Task: estimate the MS2 result for Sc₂In₃YN₆ (P3m1) (remark: doubtful: it includes the strain energy of another functional's geometry).
Answer: energy of formation -0.87 eV/atom

Task: estimate the HSE result for CaSe₂O₅ (C2/c).
Answer: calculated band gap 4.74 eV